DFT results

1. low-density a-InGaZnO4 model with ρ = 5.53 g·cm⁻³, O atom (bonded to 1 In, 1 Ga and 1 Zn; 3.38 Å from the defect) at an O vacancy (charge 0; the missing O was bonded to 1 In, 1 Ga and 1 Zn; nearest metals Zn at 1.4 Å, Ga at 1.7 Å, In at 1.9 Å, Zn at 2.8 Å and Zn at 3.4 Å): DFT-r2SCAN (remark: not checked against measurements; a learned potential made the glass; with the core hole its sign may differ) initial-state O 1s binding energy relative to the average for oxygen in the defect-free film -0.13 eV, initial-state O 1s core-level binding energy shift relative to the same atom in the defect-free structure 0.06 eV
2. one Na atom on free-standing monolayer 1H-WS2 with two neighbouring empty S columns: r2SCAN+rVV10 (remark: this method missed its lab check) Eb at the lowest-energy site, relative to the free atom (positive = bound) 2.56 eV, ETS (through-sheet penetration, free atom = 0) 2.14 eV, E_f at the lowest-energy site (μ_Na = bulk Na) -1.42 eV, ΔETS for passing through the sheet (ref. bulk Na) 3.28 eV, energy at the global minimum site vs. adatom on the pristine sheet -1.51 eV, energy at the top of the pass-through path measured from the adatom state on the pristine monolayer 3.19 eV
3. a-InGaZnO (In:Ga:Zn = 4:1:1), O atom (neighbours In at 2.05 Å (which has 5 O), In at 2.11 Å (6 O), In at 2.22 Å (6 O)), defect-free, quenched sample 2, 1 eV broadening, energy scale calibrated to ZnO's measured peak: r2SCAN with a full core hole (remark: such values missed their lab check; a learned potential made the glass) X-ray absorption onset E_onset at the O K edge (0.25 Mb criterion) 530.79 eV, O K-edge XAS centroid (528–548 eV) 538.19 eV, O K-edge NEXAFS peak position (1st of 3) 533.0 eV, O K-edge XAS peak position (peak 2 of 3) 539.1 eV, O K-edge XAS peak energy E_peak (3rd of 3) 547.1 eV
4. homogeneous gas-phase protolytic reaction between WCl6 and HI producing WCl5I and HCl: r2SCAN-D4//ωB97X-D3(BJ) (remark: the same calculation in ωB97M-V missed its lab check on activation energies) enthalpy of the singlet transition state relative to the separated reactants at 298 K 129.1 kJ/mol
5. w-Al0.75Sc0.25N:La with La at 16.7% of cation sites, stress-free, one quasi-random Al28Sc12La8N48 cell, lowest unconstrained path found for polarization reversal in 48 formula units: DFT (LDA) (remark: not checked against measurements; the path passes a structure below both polar states) ΔEsw (switching barrier) 28.2 meV per formula unit
6. Mo (molybdenum) (space group Im-3m), kink in the step along [1-11] on the (110) surface, unreconstructed, from the vicinal (15 10 -3) surface with kinks 9.9 Å apart and terraces 8.7 Å wide, for the Mo atom with 9 neighbours within 3.25 Å: DFT-PBEsol z − z_bulk (z along the outward normal of the vicinal surface) -0.16 Å, average relative bond-length change Δd/d_bulk -2.3 %, centre of the occupied d band (εd − EF) -2.23 eV
7. unsupported 8-cation-layer HfO2 (112) slab cleaved from the tetragonal P42/nmc phase, indexed on a 3.6 × 3.6 × 5.2 Å cell, at -1.5% biaxial strain, bare: r2SCAN+rVV10 (remark: not checked against measurements; it may have no barrier to the lower form; only metastable) surface energy γ (mean of both faces, relative to the equally strained crystal) 2.02 J/m2, relative energy (unstrained monoclinic P21/c bulk taken as zero) 698.3 meV per cation, relative energy (vs. this slab's lowest-energy structure found) 11 meV per cation, absolute difference in E_vac between the top and bottom surfaces 0.00 eV
8. gas-phase reaction SiF4 + H2O → SiF3(OH) + HF: CCSD(T)//PBE0-D3(BJ) molar enthalpy of reaction, Δ_rH_m, at 298 K 31.3 kJ/mol
9. amorphous Ga-Zn oxide (Ga:Zn = 5:1), Ga atom (bonded to 5 O; 2.59 Å from the defect) at interstitial H (charge +1; as a hydroxyl; nearest metals Zn at 2.4 Å, Ga at 2.6 Å, Ga at 2.6 Å, Zn at 2.8 Å and Zn at 2.8 Å): HSE06 on r2SCAN geometries (remark: such values missed their lab check; a learned potential made the glass) ⁷¹Ga C_Q -16.9 MHz
10. the second transition state in the aqueous cleavage of the Ge-Si bond of Ge(SiH3)(OH)2-SiH3 (a cluster model of SiGe) by OH⁻ with N(CH3)4⁺, 3 further explicit waters, etchant at 1 mol/L, its parts already together, associative path; at this point: Ge-Si breaks: B3LYP-D4/C-PCM Ge–Si distance to the leaving group 3.368 Å, imaginary frequency (absolute value) 39 cm⁻¹
11. cubic gallium antimonide, substitutional Ge on the Sb site (Ge_Sb), in the growth that favours it most, with chemical potentials relative to the elements of 0 eV for Ge and -0.42 eV for Sb: r2SCAN+rVV10 with HSE06 band edges (remark: an unsure finite-size correction; not checked against measurements) E_f(q = -1, EF = E_VBM) 0.36 eV, defect formation energy at mid-gap -0.08 eV
12. single gas-phase pair of neutral Kr and Pb atoms, lowest electronic state found: scalar-relativistic r2SCAN highest occupied one-electron energy level at an internuclear separation of 0.8 Å -3.34 eV, highest occupied one-electron energy level at an internuclear separation of 0.9 Å -3.27 eV, highest occupied one-electron energy level at an internuclear separation of 1 Å -3.34 eV, highest occupied one-electron energy level at an internuclear separation of 1.1 Å -3.44 eV, highest occupied one-electron energy level at an internuclear separation of 1.2 Å -3.52 eV, highest occupied one-electron energy level at an internuclear separation of 1.3 Å -3.56 eV
13. diamond cubic silicon, substitutional Pt atom (Pt_Si), charge +1, 1 unpaired electron, no free-carrier scattering, 1e20 defects/cm³: PBEsol (partly with r2SCAN force constants) + T-matrix and Boltzmann transport (remark: the same calculation in r2SCAN missed its lab check on dopants that give free carriers; leaves out scattering by the defect's spin or reorientation; rough, as its electronic state depends on the k-points) average phonon-defect relaxation rate 1/τ at 1 THz, force-constant change only 2.8 ns⁻¹, average phonon-defect relaxation rate 1/τ at 1.5 THz, force-constant change only 28 ns⁻¹, average phonon-defect relaxation rate 1/τ at 2 THz, force-constant change only 320 ns⁻¹, average phonon-defect relaxation rate 1/τ at 3 THz, force-constant change only 97 ns⁻¹, average phonon-defect relaxation rate 1/τ at 4 THz, force-constant change only 120 ns⁻¹, average phonon-defect relaxation rate 1/τ at 6 THz, force-constant change only 100 ns⁻¹
14. hydroxylated m-ZrO2(-111) with 4.5 × 10¹⁴ bridging OH/cm², reaction Zr(NMe2)4 → Zr(NMe2)3* + NMe2* (with further changes of bonds; Zr(NMe2)4 = tetrakis(dimethylamido)zirconium), 1.33 nm² cell: ωB97M-V//r2SCAN+rVV10 (remark: r2SCAN+rVV10 missed its lab check on barriers; a lower path may exist; includes a rearrangement of the surface) transition-state energy relative to the adsorbed state 1.42 eV
15. stepped (000-1) surface of 4H-SiC (bilayer step height), all other surface sites capped by H, reaction C2H4(g) → C2H4* (addition to dangling bonds; one C atom bonds to each site) at an atom of a step's edge and the lower terrace's nearest (bare Si and bare C), 2.62 nm² cell: HSE06-D3(BJ)//r2SCAN+rVV10 (remark: not checked against measurements) reaction energy relative to the separated reactants -4.01 eV
16. one Li atom on free-standing monolayer 1H-WSe2 with one Se vacancy in the upper face, at the transition state for passing through: r2SCAN+rVV10 (remark: the path crosses beside the opening) z − z_mid, with z_mid the mid-plane of the sheet -0.46 Å, QB(Li) 0.79 e, Hirshfeld spin population of Li, N↑ − N↓ 0.03 μB, N↑ − N↓ 1 μB, minimum Li–Se distance 2.27 Å, minimum Li–W distance 2.29 Å